r²SCAN predicts that MnCoCuGe₂ (Pmma, No. 51) has a shear modulus of 73 GPa and a Young's modulus of 186 GPa.
r²SCAN gives TiW₃ (Fm-3m, No. 225) a shear modulus of 89 GPa and a Young's modulus of 241 GPa.
r2SCAN+rVV10 gives AlSiTe (R-3m) a shear modulus of 23 GPa and a Young's modulus of 55 GPa.
r2SCAN+rVV10 gives Ba₂AlH₇ (C2/c, No. 15) a shear modulus of 20 GPa and a Young's modulus of 51 GPa.
r²SCAN gives Co₅Al (P-62m, No. 189) a shear modulus of 79 GPa and a Young's modulus of 210 GPa.
r2SCAN+U+rVV10 predicts that CrReOF5·4H2O (P21) has a shear modulus of 28 GPa and a Young's modulus of 69 GPa.
r²SCAN predicts that rutile GeO2 (P42/mnm) has a shear modulus of 149 GPa and a Young's modulus of 373 GPa. In experiments on it, the shear modulus is 150.8 GPa (rutile structure, 298 K, isotropic average) and the Young's modulus is 378 GPa (tetragonal, isotropic average).
r2SCAN+rVV10 predicts that pyrite-type Ir₃Te₈ (R-3, No. 148) has a shear modulus of 58.8 GPa and a Young's modulus of 142 GPa.
r²SCAN predicts that NbAs (I41md) has a shear modulus of 97 GPa and a Young's modulus of 245 GPa.
r²SCAN predicts that SrRu₃O₉ (P2₁/m, No. 11) has a shear modulus of 85 GPa and a Young's modulus of 209 GPa.
r²SCAN predicts that FeCo7 (Fm-3m) has a shear modulus of 93 GPa and a Young's modulus of 243 GPa.
r²SCAN gives Mo3Si4 (I4/mmm) a shear modulus of 175 GPa and a Young's modulus of 418 GPa.
r²SCAN predicts that MnVTe₃ (P2₁/m, No. 11) has a shear modulus of 23 GPa and a Young's modulus of 58 GPa.
r2SCAN+U gives Li2Fe2Si4O11 (P-1) a shear modulus of 44 GPa and a Young's modulus of 113 GPa.
r²SCAN predicts that HfCuGa (P6₃/mmc, No. 194) has a shear modulus of 81 GPa and a Young's modulus of 203 GPa.
r²SCAN gives Sr₃GeBr₂ (Immm, No. 71) a shear modulus of 16 GPa and a Young's modulus of 40 GPa.
r2SCAN+rVV10 predicts that rock-salt CaTe (Fm-3m) has a shear modulus of 27.4 GPa and a Young's modulus of 67.4 GPa.
r²SCAN predicts that Mg₂MnFe₃ (R-3m, No. 166) has a shear modulus of 51 GPa and a Young's modulus of 124 GPa.
r²SCAN predicts that Ti₃SnO₈ (Cmmm, No. 65) has a shear modulus of 112 GPa and a Young's modulus of 290 GPa.
r²SCAN gives MgInGaO₄ (Imma, No. 74) a shear modulus of 85 GPa and a Young's modulus of 220 GPa.
r²SCAN gives MgNiSnO₄ (P4₁22, No. 91) a shear modulus of 67 GPa and a Young's modulus of 176 GPa.
r²SCAN predicts that Fe₂Co₃Ga (P-3m1, No. 164) has a shear modulus of 112 GPa and a Young's modulus of 286 GPa.
r2SCAN+rVV10 predicts that Li2BaGeSe4 (I-42m) has a shear modulus of 20 GPa and a Young's modulus of 51 GPa.
r²SCAN gives MnHf₈Te₆ (Pmmn, No. 59) a shear modulus of 39.6 GPa and a Young's modulus of 98 GPa.